{"compound": "CdAlSbTe", "space_group": "R3m", "system": "temperature: 600, bands: hse06, doping: 19", "method": "r2SCAN's bands fitted to HSE06's (with spin-orbit coupling)", "band gap of the bands used, in HSE06 with spin-orbit coupling, negative for an overlap [eV]": 1.52}